Simulation summary

At the DFT-LDA level, an anatase TiO₂ supercell of 8 formula units with 1 Er and 1 Ta substituting for Ti (energetically preferred among sampled configurations, mechanically free, P1 structure, axes a ≤ b of the anatase parent cell) (remark: not checked against measurements; includes local shifts around the defects) shows an avg. Ti polar shift ∥ a of 0.008 Å, a site-averaged Ti polar displacement δb of 0.001 Å and a mean polar displacement Δ_Ti along c of 0.048 Å.
At the r2SCAN meta-GGA level, substitutional Ir on the Si site (IrSi) in 4H-SiC (h configuration on the Si sublattice, M(q = -1) = 2 μ_B, M(q = -2) = 3 μ_B) (remark: such values missed their lab check) shows a Franck–Condon energy EFC in final charge state -1, from the ground-state geometry of initial charge state -2 of 0.26 eV, a HR factor, q = -1, starting at the q = -2 geometry of 3.2, an energy of the effective phonon mode at charge -1, 1D configuration coordinate for the -1/-2 transition of 68 meV, a Franck–Condon energy EFC in final charge state -2, from the ground-state geometry of initial charge state -1 of 0.26 eV, a HR factor, q = -2, starting at the q = -1 geometry of 3.2 and an energy of the effective phonon mode at charge -2, 1D configuration coordinate for the -1/-2 transition of 69 meV.
At the PBE0-D3(BJ)/SMD//B3LYP-D4 level, the aqueous cleavage of the Al-O bond of [Al(OH)3-OSi(OH)3]⁻ (a cluster model of a silicate of Al) by H2O2 (keeping its O-O bond) (pathway with the entering group first bound to the metal, at 1 M etchant with 3 more explicit waters) (remark: this method missed its lab check; includes the metal's uptake of water; the metal may hold too few waters; forms with a further bridge, which can be much lower, were left out) shows a Gibbs free energy of the reactant complex relative to the separated reactants at 25 °C of -10.2 kJ mol⁻¹, a free energy of TS1 with respect to the isolated reactants at 25 °C (Al–O formation with 3 H transfers) of 63.3 kJ mol⁻¹, a ΔG(INT1) at 25 °C relative to separated reactants (scissile bond intact, incoming non-water ligand coordinated to the metal) of 1.7 kJ mol⁻¹, a ΔG‡ of TS2 (2 H transfers) measured from the separated reactants at 25 °C of 61.5 kJ mol⁻¹, a ΔG of the second intermediate vs. separated reactants (bond intact, new ligand other than H2O on the metal, 25 °C) of 49.7 kJ mol⁻¹ and a ΔGPC relative to isolated reactants (T = 25 °C) of 21.4 kJ mol⁻¹.
At the r2SCAN+rVV10//rev-vdW-DF2 level, CHOH(ads) → HCO(ads) + H(ads) on Si-terminated Mo₃Si(110) (remark: not checked against measurements) shows a ΔrE for separately adsorbed species of 0.03 eV.
According to r2SCAN meta-GGA, a complex of substitutional C on the Si site and substitutional Mg on the Si site (CSi–MgSi) in β-Si₃N₄ (charge 0, C1 symmetry, local vibrational mode: the 2nd highest of 4 found about its light atoms) (remark: further local modes may be missing) has a fractional contribution of the defect's carbon atom to the kinetic energy of the mode of 0.51, a fraction of the mode's kinetic energy on one N atom 1.40 Å from the defect C atom of 0.16, a fraction of the mode's kinetic energy on one N atom 1.42 Å from the defect C atom of 0.07, a fraction of the mode's kinetic energy on one N atom 1.32 Å from the defect C atom of 0.03 and a polar angle θ of the displacement relative to c (defect C) of 57 degrees.
According to r2SCAN+rVV10//rev-vdW-DF2, N(CH₃)₃ loss from AlH₂(N(CH₃)₃)* to give AlH₂* + N(CH₃)₃* on tungsten (110) (remark: the same calculation in rev-vdW-DF2 missed its lab check) has an ETS − EIS, with the adsorbed reactant as initial state of 1.31 eV.
At the HSE06 on r2SCAN geometries level, an O atom (bonded to 2 In, 1 Ga and 1 Zn; 3.78 Å from the defect) at interstitial H (charge +1; as a hydroxyl; nearest metals Zn at 2.2 Å, Ga at 2.4 Å, In at 2.7 Å, Ga at 2.8 Å and In at 2.9 Å) in InGaZnO₄ (amorphous) (remark: such values missed their lab check; a learned potential made the glass) shows a ¹⁷O NMR quadrupolar coupling parameter C_Q of -3.32 MHz.
According to r2SCAN ΔSCF, an In atom (neighbours O at 2.02, 2.11, 2.16, 2.20 and 2.47 Å; nearest metal In at 3.12 Å; 2.2 Å from the defect) at an O vacancy (charge +2; the missing O was bonded to 4 In; nearest metals In at 2.2 Å, In at 2.5 Å, In at 2.9 Å, In at 3.0 Å and In at 3.6 Å) in In₂O₃ (amorphous) (remark: not checked against measurements; a learned potential made the glass; without the cell's charged background, about 0.2 eV higher per unit of positive charge) has an In 3d binding energy relative to the average for indium in the defect-free film of 0.81 eV.
At the r2SCAN+rVV10//rev-vdW-DF2 level, SiH* dissociation to H* and Si* on the Si-terminated (112) surface of tetragonal WSi₂ (remark: not checked against measurements) shows a ΔrE for separately adsorbed species of -0.38 eV.
According to harmonic transition-state theory on optB88-vdW//rev-vdW-DF2, Si₃H₈_ad → SiH₃SiHSiH₃_ad + H_ad on RhSi(011) (MnP-type, Si-terminated, axes b < a < c) (remark: the same calculation in rev-vdW-DF2 missed its lab check on barriers; it probably has a faster way to split) has a log10 of the rate constant of the forward reaction in s⁻¹ at 200 °C of 8.5, a log10 of the rate constant of the forward reaction in s⁻¹ at 300 °C of 9.7, a log10 of the rate constant of the forward reaction in s⁻¹ at 400 °C of 10.6 and a log₁₀ of the surface reaction probability per collision from the gas phase at 300 °C of -1.6.
At the ωB97M-V/SMD//B3LYP-D4 level, the first transition state in the aqueous oxidation of the Si-Si bond of Si(SiH3)(OH)2-SiH3 (a cluster model of silicon) by H2O2 with HCl (3 further explicit waters, etchant at 1 mol/L, its parts already together, multistep oxidation; at this point: Si-O forms and H transfer) shows a Si(central)–Si(leaving) Wiberg index of 0.93, an intrinsic atomic orbital (IAO) charge on the Si center of 1.03 e, a leaving Si atom charge (IAO) of 0.35 e and a WBI(Si–O, forming) of 0.42.
At the RPBE on r2SCAN+rVV10 geometries level, a single Li adatom on freestanding graphene with one C vacancy, lattice expanded 2% in both in-plane directions (remark: not checked against measurements) shows an energy barrier for passing through the monolayer from the landing site of 2.44 eV.
At the optB88-vdW//r2SCAN+rVV10 level, the reaction O-H* + Hf(MeCp)2Me(OMe) → O-Hf(MeCp)2(OMe)* + CH4 (Hf(MeCp)2Me(OMe) = methoxo(methyl)bis(methylcyclopentadienyl)hafnium) on amorphous SiO₂ with 4.1 OH per 100 Å² of surface (slab cell with a surface area of 1.45 nm²) (remark: not checked against measurements; one patch of a glass that a learned potential made; the reference surface relaxed to a lower form; the slab has a lower form) shows a ΔEr for non-interacting reactants going to non-interacting products of -3.15 eV.
At the ωB97M-V/C-PCM//B3LYP-D4 level, the attack of aqueous HF on Si(SiH₃)(OH)₂–H (molecular model of Si) with Si–H bond rupture (microsolvated by 3 extra waters, 1 mol/L etchant, associative route) (remark: this method missed its lab check) shows a Gibbs free energy of the reactant complex relative to the separated reactants at 25 °C of 19.0 kJ mol⁻¹, a G_rel of the Si–F bond-forming, H-transfer transition state TS1 (25 °C, zero at separated reactants) of 58.4 kJ mol⁻¹, a relative Gibbs energy of the intermediate adduct (25 °C, separated reactants taken as zero) of 51.0 kJ mol⁻¹, a free energy of the Si–H cleavage/H-transfer transition state TS2 at 25 °C relative to the reactants at infinite separation of 66.1 kJ mol⁻¹ and a ΔGPC relative to isolated reactants (T = 25 °C) of -97.1 kJ mol⁻¹.
According to r2SCAN+rVV10, one Ne atom in amorphous phase of Nb₂O₅ (most favorable site in one cell, center to nearest glass atom 2.61 Å before insertion, shortest contact after insertion 2.67 Å for Ne–O) (remark: not checked against measurements; a learned potential made the glass) has a dissolution energy (referenced to the free gas, negative if favorable) of -0.10 eV and a vibrational zero-point contribution to the solution energy E_sol of 0.02 eV.
According to r2SCAN meta-GGA, polar orthorhombic (Pca21) HfO2 with Sr on 3.12% of the cation sites and compensating vacancies on 1.56% of the O sites ((001) film at -2% biaxial strain, one quasi-random Hf31SrO63 cell, lowest unconstrained path found for polarization reversal in 32 formula units) (remark: not checked against measurements; the path passes a structure below both polar states) has a polarization switching barrier of 30.3 meV per formula unit.
According to harmonic transition-state theory on rev-vdW-DF2, the reaction CH₂CO* + O* → CHCO* + OH* on the Ni(111) surface (remark: this method missed its lab check on barriers) has a log10 of the forward reaction rate per site in s⁻¹ at unit coverages and 200 °C of 3.4, a log10 of the forward reaction rate per site in s⁻¹ at unit coverages and 300 °C of 5.1, a log10 of the forward reaction rate per site in s⁻¹ at unit coverages and 400 °C of 6.3 and a log10 of the site-normalized backward rate constant in s⁻¹ at unit coverages, 300 °C of 2.8.
At the CCSD(T) with measured sublimation enthalpies level, the reaction MoCp(CO)2(NO)(g) + 17/18 O3(g) → Mo(s) + 5/6 CpH(g) + 2 CO2(g) + 5/6 CO(g) + NO(g) shows a ΔH_298K for the reaction of -6.22 eV.
According to LAK on r2SCAN geometries, a Ga atom (bonded to 4 O; 3.89 Å from the defect) at an O vacancy holding one H (charge +1; as H on metal; the missing O was bonded to 3 Ga; nearest metals Ga at 1.9 Å, Ga at 2.2 Å, Ga at 2.3 Å, Ga at 3.3 Å and Ga at 3.7 Å) in Ga₂O₃ (amorphous) (remark: such values missed their lab check; a learned potential made the glass) has a ⁷¹Ga NMR quadrupolar coupling parameter C_Q of 25.2 MHz.
At the CCSD(T)//ωB97X-D3(BJ) level, the gas-phase dissociation Ir(CO)2(NO) → Ir(CO)2 + NO (remark: not checked against measurements; some of this molecule's thresholds have a large triples correction) shows a dissociation energy at 0 K of 2.10 eV.
According to r2SCAN+rVV10//rev-vdW-DF2, H loss from cyclo[C(CH₃)CH₂CH₂CH₂CH₂]* to the surface, giving cyclo[C(CH₃)CH₂CH₂CH₂CH]* + H*, on Pt(111) (remark: not checked against measurements) has a ΔrE for separately adsorbed species of -0.58 eV.
At the r2SCAN+rVV10 level, the reaction Si-CH3 + HBr → Si-Br + CH4 of one molecule with one Si-CH3 bond in organosilicate glass (SiCOH) with two methyl groups to three Si (modelled as Si27C18O45H54) (at one 1.84 Å bond picked as typical, with the attacked Si bonded to 3 O and 1 C, and the leaving C to 3 H and 1 Si at angles of 110°, 112° and 112° to the bond) (remark: the glass is a bond-switching model) shows a ZPE correction to the energy of the reactant complex (relative to the isolated molecule and pristine glass) of 0.04 eV, a zero-point energy correction to the transition-state energy relative to the free gas and the empty glass of 0.07 eV and a zero-point energy correction to the energy of reaction (from the gas-phase molecule and the empty glass, with the by-product released as free gas) of 0.08 eV.
According to HSE06 hybrid DFT, substitutional Ir on the Al site (IrAl) in sapphire (Al₂O₃) (N↑ − N↓ equivalent to 2 μB at q = +2 and 1 μB at q = +1) (remark: such values missed their lab check) has a Franck–Condon energy EFC in final charge state +2, from the ground-state geometry of initial charge state +1 of 0.97 eV, a HR factor, q = +2, starting at the q = +1 geometry of 12, an energy of the effective phonon mode at charge +2, 1D configuration coordinate for the +2/+1 transition of 70 meV, a Franck–Condon energy EFC in final charge state +1, from the ground-state geometry of initial charge state +2 of 1.01 eV, a HR factor, q = +1, starting at the q = +2 geometry of 12 and an energy of the effective phonon mode at charge +1, 1D configuration coordinate for the +2/+1 transition of 70 meV.
At the r2SCAN+rVV10 level, a C atom (bonded to 3 H, and to Ni of the surface) of intact adsorbed InMe3 on clean (010)-oriented NiSi surface (Pnma convention, b shorter than a and c) (adsorbate coverage of 0.89 per nm²) (remark: the thin slab distorts; the surface is metastable, as it has a lower form; partly dissociated, with a bond stretched by over 18%; at best metastable, as a reacted form is lower) shows a smallest bond length d(C–H) of 1.09 Å, a d_max(C–H) of 1.10 Å, a r(C_ads–Ni_surf) of 2.04 Å and a vertical distance above the highest heavy atom of the adsorbate-free surface of 2.2 Å.
At the r2SCAN with spin–orbit coupling + Boltzmann transport with a constant relaxation time level, beta-WB (Cmcm) (r2SCAN structure, axes c < a < b) (remark: the same calculation in r2SCAN missed its lab check on Hall coefficients for a constant mean free path) shows an ordinary RH (B ∥ a, B → 0, 295 K) of -0.791 ×10⁻¹⁰ m³/C, an ordinary RH (B ∥ b, B → 0, 295 K) of -0.901 ×10⁻¹⁰ m³/C, a low-field ordinary Hall coeff. (295 K, B ∥ c, n-type negative) of -2.13 ×10⁻¹⁰ m³/C and a direction-averaged ordinary low-field Hall coefficient RH at 295 K (negative for electrons) of -1.27 ×10⁻¹⁰ m³/C.
According to r2SCAN meta-GGA, a Zn atom (bonded to 4 O; 2.92 Å from the defect) at an O vacancy holding one H (charge -1; as H on metal; the missing O was bonded to 3 In and 1 Zn; nearest metals In at 1.9 Å, In at 2.2 Å, In at 2.2 Å, In at 2.4 Å and Zn at 2.9 Å) in non-crystalline In–Ga–Zn oxide with [In]:[Ga]:[Zn] = 4:2:3 (remark: not checked against measurements; a learned potential made the glass; it may ionize in a larger cell; metals trap two of the electrons, and in HSE06 such forms are almost never as stable as charge +1; without the cell's charged background, about 0.2 eV higher per unit of positive charge; with the core hole its sign may differ) has an initial-state contribution to the Zn 1s binding energy shift from the average over Zn atoms in the defect-free film of -0.35 eV and a change in the atom's initial-state Zn 1s binding energy on introducing the defect of 0.27 eV.
According to LAK + Boltzmann transport with a constant mean free path, cherepanovite (RhAs) (r2SCAN-relaxed structure, b < a < c) (remark: the same calculation in r2SCAN missed its lab check; the mean Hall coefficient's sign depends on the scattering that is assumed) has an ordinary RH (B ∥ a, B → 0, 295 K) of -0.607 ×10⁻¹⁰ m³/C, an ordinary RH (B ∥ b, B → 0, 295 K) of -2.23 ×10⁻¹⁰ m³/C, a low-field ordinary Hall coeff. (295 K, B ∥ c, n-type negative) of -1.68 ×10⁻¹⁰ m³/C and a direction-averaged ordinary low-field Hall coefficient RH at 295 K (negative for electrons) of -1.50 ×10⁻¹⁰ m³/C.
At the rev-vdW-DF2 level, *MoO₂Cl₂ → *MoO₂Cl + *Cl on t-MoSi₂(112) (tetragonal phase, Si-terminated) (remark: this method missed its lab check) shows an ETS − EIS, with the adsorbed reactant as initial state of 0.19 eV and a transition-state energy referenced to the vapour-phase reactant of -2.78 eV.
At the ωB97M-V//ωB97X-D3(BJ) level, the gas-phase dissociative ionization e⁻ + SbO2Br → SbO2⁺ + Br + 2 e⁻ (remark: not checked against measurements; unsure, as CCSD(T) disagrees; a ground state's spin is unsure) shows an Eth (thermochemical, 0 K) of 11.87 eV.
According to ωB97M-V without VV10//ωB97X-D3(BJ), gaseous AlF3(NCMe) (name: (acetonitrile)trifluoroaluminium) has a μ of 9.86 D.
According to DD-PBE0, N_O in amorphous In-Ga-Zn-O (In:Ga:Zn = 3:1:1) (at the oxygen site with four indium nearest neighbours at 2.12, 2.24, 2.34 and 2.37 Å prior to defect formation) (remark: a learned potential made the glass; not checked against measurements, and a related check on crystals missed; a single hole may be bound too weakly; one site in one model; includes a lasting rearrangement of the glass) has an E_CBM - E(+/0) of 0.30 eV and an E(+/0) - E_VBM of 2.67 eV.
At the HSE06 ΔSCF on r2SCAN+rVV10 geometries level, a Hf atom (in Cl3Hf; bonded to 3 Cl, and to 2 O of the surface) of the adsorbed product of the step O-H* + HfCl4 → O-HfCl3* + HCl on (101̄0) surface of AlN with one OH group bound to each outermost aluminum atom and one hydrogen atom to each outermost nitrogen atom (adsorbate coverage of 1.08 per nm²) (remark: its lab check passed, but had no case like this; the surface is metastable, as it has a lower form; its calibration, in a metal, may not carry over; the product may have lower forms; less sure for a transition metal in a compound) shows a Hf 4f7/2 BE (vs. E_vac of the adsorbate-free surface, one-point calibration to experiment) of 21.71 eV.